At the PBE+D3(BJ) level, rhombohedral As (under a pressure of 2 GPa, starting symmetry R-3m) shows an enthalpy relative to the Cmce phase of -55.60 meV per atom.